First-principles data

[GGA-PBE] CdZnSnO4 in Pmma, +0.8% biaxial strain in the (001) plane (remark: doubtful): harmonic mean of the directional hole effective masses = 3.247 m₀
[optB88-vdW] Zn3HgS3Se in P3m1, +3% strain along the [1-100] axis, no transverse cell relaxation: me* = 0.11 m₀